Calculated properties

1. amorphous mixed oxide of indium, gallium and zinc in the atomic proportions 1:2:1, O atom (bonded to 1 In and 2 Ga; 3.61 Å from the defect) at interstitial H (charge +1; as a hydroxyl; nearest metals Ga at 2.4 Å, Ga at 2.8 Å, Ga at 2.8 Å, Zn at 2.8 Å and Ga at 2.9 Å): LAK on r²SCAN geometries (remark: such values missed their lab check; a learned potential made the glass; includes a lasting rearrangement of the glass) ¹⁷O quadrupolar coupling constant C_Q 5.42 MHz
2. HfZrO4 (Pc), vacancy of O next to a vacancy of O, on the O site with 2 Hf + 2 Zr neighbours at a mean 2.19 Å and the O site with 2 Hf + 2 Zr neighbours at a mean 2.19 Å, net spin 1 μB at charge +1 and 0 μB at charge 0, in a metastable form at charge +1: HISS (remark: such barriers missed their lab check, and real ones can be far lower) classical activation energy for electron capture at charge +1, from the CC diagram 0.38 eV, electron capture barrier from Marcus theory (initial charge state +1) 0.37 eV
3. theta-Al₂O₃, N_{O}, on the O site with 3 Al neighbours at a mean 1.83 Å, net spin 1 μB at charge +2 and 0 μB at charge +1, in a metastable form at charge +1: r²SCAN (remark: such energies were too low in their lab check) photon energy of vertical emission on electron capture at charge +2, if radiative 3.06 eV, Franck-Condon photoionization energy for hole release from charge +2 2.51 eV
4. gaseous Ir(hfac)(C2H4), name: (ethylene)(hexafluoroacetylacetonato)iridium: binary-encounter-Bethe (BEB) theory on G0W0 levels//ωB97X-D3(BJ) (remark: not checked against measurements) total electron-impact ionization cross section at 50 eV 27.6 Å², total electron-impact ionization cross section at 70 eV 30.6 Å², total electron-impact ionization cross section at 100 eV 31.2 Å², total electron-impact ionization cross section at 200 eV 26.6 Å², total electron-impact ionization cross section at 500 eV 16.7 Å², total electron-impact ionization cross section at 1000 eV 10.4 Å²
5. amorphous In-Zn oxide (In:Zn = 1:5), O atom (neighbours Zn at 1.97 Å (which has 4 O), Zn at 2.05 Å (4 O), Zn at 2.07 Å (4 O), In at 2.18 Å (3 O); 2.74 Å from the defect) at an O vacancy with one H 2.7 Å away (charge 0; as H on metal; the missing O was bonded to 1 In and 2 Zn; the metals nearest to the vacant site are In at 1.7 Å, Zn at 2.2 Å, Zn at 2.5 Å, Zn at 2.6 Å and Zn at 3.1 Å): HSE06 on r²SCAN geometries (remark: not checked against measurements; a learned potential made the glass; this form is never the stable one in HSE06) ¹⁷O Fermi contact term -33.5 MHz, principal ¹⁷O hyperfine coupling constant of smallest magnitude -18.7 MHz, ¹⁷O hyperfine tensor eigenvalue of second-largest magnitude -19.0 MHz, largest-magnitude ¹⁷O A-tensor principal component -62.8 MHz
6. 1L-SnTe in the SnS-type phase, at +2% strain along the zigzag axis with the other axis held, uniform polarization reversal at fixed lattice, s is the path length over all atoms: r²SCAN+rVV10 (remark: not checked against measurements) ΔE(s = 0 → 0.06 Å) 1.4 meV per 4-atom cell, ΔE(s = 0 → 0.13 Å) 3.8 meV per 4-atom cell, ΔE(s = 0 → 0.2 Å) 5.1 meV per 4-atom cell, ΔE(s = 0 → 0.28 Å) 3.9 meV per 4-atom cell, ΔE(s = 0 → 0.36 Å) 2.3 meV per 4-atom cell
7. a-GaZnO (Ga:Zn = 5:1), Ga atom (bonded to 4 O; 3.99 Å from the defect) at an O vacancy holding one H (charge +1; as H on metal; the missing O was bonded to 3 Ga; nearest metals Ga at 1.6 Å, Ga at 1.9 Å, Ga at 3.0 Å, Ga at 3.2 Å and Ga at 3.6 Å): LAK on r²SCAN geometries (remark: such values missed their lab check; a learned potential made the glass; includes a lasting rearrangement of the glass) C_Q(⁷¹Ga) 18.2 MHz
8. gas-phase abstraction Rh(C5H4Et)(CO)2 + NH₂ -> Rh(cyclo[C(CHCH₃)CHCHCHCH])(CO)₂ + NH₃: ωB97X-D3(BJ) q_Hirshfeld(Rh) in product 1 0.21 e, d(N–H) of the new bond in the second product 1.01 Å, MBO(N–H) for the new bond in the second product 1.00, N Hirshfeld charge (product 2) -0.33 e
9. SiHCl2 adsorbed on Si-terminated CoSi2(111) precovered with 2.7 Me-amd per nm², 1.49 nm² cell, Me-amd: N,N'-dimethylacetamidinate: r²SCAN+rVV10//rev-vdW-DF2 (remark: the same calculation in rev-vdW-DF2 missed its lab check on clean surfaces; the layer has a lower arrangement that the search missed; the clean surface's cell may differ in width) ΔE_ads relative to the clean surface (positive = weaker adsorption) 0.16 eV
10. bare Mo(110), C atom (bonded to H, 2 C and Ru, and to Mo of the surface) of intact adsorbed (2,4-dimethylpentadienyl)(ethylcyclopentadienyl)ruthenium, coverage 0.89 per nm²: RPBE ΔSCF on r²SCAN+rVV10 geometries (remark: its lab check passed, but had no case like this; partly dissociated, with a bond stretched by over 18%) C 1s BE (vs. E_F, one-point calibration to experiment) 284.79 eV
11. zinc-blende AlAs, Hf_{Al}-V_{Al} associate, in the lowest form on its migration path: PBEsol (remark: not checked against measurements) lowest eigenvalue of the elastic dipole tensor in charge state -2, with the Fermi level at the VBM (positive for lattice expansion) -9.4 eV, intermediate principal value of the force dipole tensor (elastic dipole, positive for dilation of the crystal) in the -2 charge state, E_F at the valence band top -5.6 eV, largest elastic dipole eigenvalue at charge -2, Fermi energy at the valence-band maximum (positive if the lattice expands) -3.7 eV
12. amorphous mixed oxide of indium, gallium and zinc in the atomic proportions 2:3:1, O atom (bonded to 3 Ga; to 3 Ga and 1 Zn without the defect; 2.38 Å from the defect) at an O vacancy holding one H (charge +1; as H on metal; the missing O was bonded to 3 In and 1 Ga; nearest metals In at 2.3 Å, In at 2.4 Å, Ga at 2.4 Å, In at 2.5 Å and Ga at 2.8 Å): LAK on r²SCAN geometries (remark: such values missed their lab check; a learned potential made the glass) ¹⁷O quadrupolar coupling constant C_Q 5.47 MHz
13. perovskite CaTiO3 with 1 In for Ti and 1 F for O in 8 formula units, lowest arrangement found, stress-free, space group P1, pseudocubic axes a ≤ b ≤ c, single domain at 0 K and fixed strain: PBEsol (remark: the same calculation in r2SCAN+rVV10 missed its lab check; functionals disagree on how polar it is; seems to include a switch that may be irreversible; the cell is polar, so this may be a frozen ferroelectric's response; r2SCAN+rVV10 overestimates undoped CaTiO3's permittivity) effective dielectric constant along the b axis over a ±1 MV/cm field range 172, field-induced polarization at 1 MV/cm along the b axis, for the stiffer field polarity 7.79 μC cm⁻², ESD at 1 MV/cm along b (stiffer bias polarity) 3.31 J/cm³, induced polarization along b at 1 MV/cm for the field polarity with the larger response 22.48 μC cm⁻², volumetric capacitive energy density at 1 MV cm⁻¹ along b, for the field sign giving the larger induced polarization 6.95 J/cm³
14. α-cristobalite SiO₂(101) surface with 4.9 single silanol groups per nm², band of the symmetric C-H stretch of CH3 bonded to C (6 modes per cell) at the reacting site after the step O-H* + Hf(OiPr)4 → O-Hf(OiPr)3* + iPrOH, 1.6 nm² cell: rev-vdW-DF2 (remark: such values missed their lab check in r2SCAN+rVV10; the product may have lower forms) intensity-weighted average harmonic wavenumber 2935 cm⁻¹
15. CH₃C(C)(CH₂)NH₂(a) → CH₃C(CH₂)NH₂(a) + C(a) on the platinum (111) surface: RPBE//rev-vdW-DF2 (remark: not checked against measurements) reaction energy at infinite separation of the adsorbed species -0.36 eV
16. gaseous BMe3(NMe3), name: trimethyl(trimethylamine)boron: binary-encounter-Bethe (BEB) theory on G0W0 levels//ωB97X-D3(BJ) (remark: not checked against measurements) Maxwell-averaged electron ionisation rate coefficient ⟨σv⟩ at T_e = 2 eV 5.1e-16 m³/s, Maxwell-averaged electron ionisation rate coefficient ⟨σv⟩ at T_e = 3 eV 4.5e-15 m³/s, Maxwell-averaged electron ionisation rate coefficient ⟨σv⟩ at T_e = 5 eV 3.1e-14 m³/s, Maxwell-averaged electron ionisation rate coefficient ⟨σv⟩ at T_e = 10 eV 1.6e-13 m³/s
17. formation of SiF₃(OH) and SiH₂(SiH₃)₂ from SiF₃(SiH(SiH₃)₂) and H₂O in aqueous solution, undissociated molecules at 1 mol/L in pure water, no explicit solvent: ωB97M-V/SMD//B3LYP-D4 (remark: checked against only a few measurements) ΔG_rxn at 25 °C -111.4 kJ mol⁻¹, ΔE_rxn (electronic) -90.7 kJ mol⁻¹
18. C (Fd3̄m, cubic), Sn_{C}-V_{C} associate, net spin 2 μB at charge 0 and 1 μB at charge -1: HSE06 trap level E_t − E_v (-1/0) 2.28 eV, trap depth E_c − E_t (-1/0) 3.01 eV
19. bare, unpassivated (1̄11) surface of the monoclinic polymorph of HfO₂, N atom (in C4H12HfN2; bonded to 2 C and Hf) of the adsorbed product of the step Hf(NMe2)3* → Hf(NMe2)2* + NMe2* (earlier: Hf(NMe2)4 dissociates at its bond to NMe2), coverage 0.76 per nm²: r²SCAN ΔSCF on r²SCAN+rVV10 geometries (remark: not checked against measurements; the product may have lower forms) N 1s binding energy shift relative to N bonded to 2 C and one Hf in gas-phase TDMAH -0.21 eV, ΔBE_initial(N 1s) relative to N bound to 2 C and Hf in gas-phase TDMAHf 0.77 eV, final-state contribution to the N 1s binding energy shift relative to N bonded to 2 C and Hf in gas-phase Hf(NMe2)4 -0.98 eV
20. interstitial oxygen near the interfaces of SiO₂ on the polar basal faces of 4H-SiC, 0.6 Å into the amorphous SiO2 from interface 2, the C face, (000-1), of 4H-SiC against SiO2, bonded to 2 Si at charge 0, bonded to 2 Si at charge -2: HSE06 (remark: one site in one model; its rebonding leaves an atom further out short of a bond; the defect moves or rebonds away from this site; this method missed its lab check) C1̄3 A_iso for the atom with the most unpaired spin in the -1 charge state 102.5 MHz
21. Rh thermal ALD on Rh(100) (precursor: RhCp(1,3-butadiene), reactant: N₂H₄), doses: 10 Pa for 2 s then 100 Pa for 10 s, with 5 s purges: a mean-field microkinetic model on rev-vdW-DF2 (worse than guessing on published processes) (remark: this model missed its lab check; the precursor already loosens a ligand as it lands; the model has no sink for the precursor's carbon, so any that stays limits growth; saturation is unsure, as dense layers rebuild the surface; self-limited growth, with solid C favoured) net growth per cycle (GPC) of Rh at 400 °C 0.65 atoms/nm²
22. Ag (Fm-3m), V migration by the vacancy mechanism, path: the lowest for long-range travel, on Ag's site, paired with a vacancy of Ag: PBEsol (remark: a rival form or path lies close; this method missed its lab check) lowest principal value of the migration dipole tensor, P_saddle − ⟨P_ground⟩ with the ground state averaged over its orientations (positive when it dilates the lattice) -1.0 eV, ΔP_2 (ΔP_1 ≤ ΔP_2 ≤ ΔP_3), principal values of the saddle-point elastic dipole minus the orientation-averaged ground-state dipole, positive = expansive 0.6 eV, largest eigenvalue of ΔP_ij = P_ij(saddle) − ⟨P_ij(ground state)⟩ averaged over orientations (positive for lattice expansion) 6.1 eV
23. pre-reactive complex for the oxidative addition reaction Co(CO)₃ + CH₃OH → CoH(CH₃O)(CO)₃ in the gas phase, doublet: ωB97X-D3(BJ) O-H internuclear distance for the bond broken in going from reactants to products 0.96 Å, Mayer bond index of the O-H bond that the reaction cleaves 0.96, separation of the cobalt and oxygen atoms between which the reaction forms a bond 2.10 Å, Co-O MBO (bond formed on reaction) 0.23, separation of the cobalt and hydrogen atoms between which the reaction forms a bond 2.61 Å, Co-H MBO (bond formed on reaction) 0.00
24. WC (P6̄m2, hexagonal), Pt_{C}, rich limits set by the pure elements or spontaneous vacancies, ignoring other compounds: r²SCAN (remark: not checked against measurements) solution energy of Pt under W-rich conditions, relative to bulk Pt 7.75 eV, solution energy of Pt under C-rich conditions, relative to bulk Pt 8.21 eV